formula	symmetry	case	theory	remark	lattice thermal conductivity at 300 K for a defect concentration of 1 × 10¹⁷ cm⁻³ [W m-1 K-1]	300 K lattice thermal conductivity at a defect density of 1E18 cm-3 [W m-1 K-1]	κph (T = 300 K, n_def = 1 × 10¹⁹ cm⁻³) [W m-1 K-1]	phononic thermal conductivity at 300 K with 1 × 10²⁰ defects per cubic centimeter [W m-1 K-1]	lattice thermal conductivity at 300 K for a defect concentration of 1 × 10²¹ cm⁻³ [W m-1 K-1]
3C-SiC	F-43m	chlorine substitutional on carbon, +3 charge state, excluding phonon scattering by free carriers	r²SCAN + T-matrix and Boltzmann transport	this method missed its lab check on dopants that give free carriers; the defect's scattering is probably a little low; may not be converged in the phonon mesh	504	493	423	261	126